| Formula | Case | Method | Remark | Mean magnitude of the ¹¹⁵In quadrupolar coupling constant C_Q over the 3 sites coordinated by 6 O [MHz] |
|---|---|---|---|---|
| amorphous InGaZnO₄ quenched at 3 K/ps | metal atom (of those within 4 Å) whose 1s level changes most at an O vacancy (charge +2) | r2SCAN meta-GGA | such values missed their lab check, which had only other elements; a learned potential made the glass; some sites include a lasting rearrangement of the glass | 228 |